GaN (gallium nitride), defect pair of a fluorine substitutional on nitrogen and a cadmium substitutional on gallium, 0 charge state, S = 1/2, symmetry close to C1; PBEsol on HSE06 geometries (remark: this charge is never the stable one); total net spin on cadmium atoms: 0.10 electrons; total net spin on fluorine atoms: 0.11 electrons; total net spin on gallium atoms: 0.38 electrons; total net spin on nitrogen atoms: 0.41 electrons
hydroxylated m-ZrO₂(001) at a bridging OH coverage of 7.5 nm⁻², C atom (in C6H16HfN2; bonded to 3 H and C; C-C 1.53 Å) of the adsorbed product of the step O-H* + O-Hf(NEtMe)3* → (O)2Hf(NEtMe)2* + HNEtMe (earlier: Hf(NEtMe)4 binds at O-H and loses NEtMe as HNEtMe), 0.93 nm⁻² coverage; r2SCAN+rVV10 (remark: the product may have lower forms); bond length d(C-H): 1.09 Å; height above the topmost non-hydrogen atom of the adsorbate-free surface: 2.7 Å
AlInSSe₂ monolayer of the α-In₂Se₃ structure type, stacked Se-Al-S-In-Se upward from the bottom, the polar form is the one with its fourfold metal below, in a form with sixfold metals and the middle anion off-centre, on its own relaxed lattice; DFT-LDA (remark: not checked against measurements); total energy referenced to the polar state: 113.37 meV per 5-atom cell
α-Al₂O₃, defect pair of the oxygen self-interstitial and a hafnium substitutional on aluminum, charge +2, spin 1/2, about C1 symmetry, nucleus: O with 1 O at 1.35 Å, 1 Al at 1.78 Å and 1 Hf at 2.45 Å, part of the defect and with the most spin; r2SCAN on HSE06 geometries (remark: the sign means little, as η is near 1); nuclear quadrupole coupling constant of ¹⁷O: -14.7 MHz